We ran HSE06 ΔSCF on r²SCAN geometries on an In atom (with a share of the trapped electrons; neighbours O at 2.14, 2.20 and 2.27 Å; nearest metal In at 2.84 Å; 3.62 Å from the defect) at interstitial H (charge -1; as a hydroxyl; nearest metals Zn at 2.5 Å, In at 2.7 Å, In at 2.8 Å, In at 3.0 Å and Zn at 3.1 Å) in amorphous In-Ga-Zn oxide (In:Ga:Zn = 2:1:2) (remark: not checked against measurements; a learned potential made the glass; metals trap two of the electrons, and in HSE06 such forms are almost never as stable as charge +1; includes a lasting rearrangement of the glass; without the cell's charged background, about 0.2 eV higher per unit of positive charge) and found that its ΔEB(In 3d) with respect to the pristine-film In average is -0.11 eV.